Calculated properties

1. gaseous Cr(C2H4)(CO)5⁺, doublet, cation of: pentacarbonyl(ethylene)chromium: ωB97X-D3(BJ) lowest Hirshfeld spin population on one carbonyl ligand -0.03, highest Hirshfeld spin population on one carbonyl ligand 0.05